First-principles data

Crystal, System, Theory, Result
"first intermediate in the aqueous oxidation of the Si-Si bond of Si(OH)2-Si on an edge of a ten-atom cage cut from silicon and capped with H, as on a (100) face (a cluster model of silicon) by H2O2 with HCl", "3 further explicit waters, etchant at 1 mol/L, its parts already together, multistep oxidation; at this point: adduct", B3LYP-D4/C-PCM, d(Si–Si) for the bond to the leaving group 2.362 Å
third transition state in the aqueous oxidation of the Si-Si bond of SiF3-SiF3 (a cluster model of silicon) by HO2⁻, "3 further explicit waters, etchant at 1 mol/L, multistep oxidation; at this point: Si-O forms, Si-Si breaks, O-O breaks and 3 H transfers", B3LYP-D4/C-PCM, d(Si–Si) for the bond to the leaving group 2.428 Å; absolute value of the imaginary frequency 407 cm⁻¹
first intermediate in the aqueous cleavage of the Si-Si bond of SiH2(OH)-SiH3 (a cluster model of silicon) by water (helped by NH3), "3 further explicit waters, etchant at 1 mol/L, associative path; at this point: adduct", B3LYP-D4/C-PCM, d(Si–Si) for the bond to the leaving group 2.367 Å
first transition state in the aqueous cleavage of the Si-Si bond of Si(SiH3)(OH)2-SiH3 (a cluster model of silicon) by OH⁻, "1 further explicit water, etchant at 1 mol/L, associative path; at this point: Si-O forms and 2 H transfers", B3LYP-D4/C-PCM, d(Si–Si) for the bond to the leaving group 2.350 Å; absolute value of the imaginary frequency 187 cm⁻¹; Si-O distance (forming bond) 2.714 Å; bond angle between the attacking and departing groups 74 degrees
second intermediate in the aqueous cleavage of the Si-Si bond of Si(OH)3-Si(SiH3)2GeH3 (a cluster model of SiGe) by water, "3 further explicit waters, in pure water, associative path; at this point: with the bond broken and a new group on the center", B3LYP-D4/C-PCM, d(Si–Si) for the bond to the leaving group 4.128 Å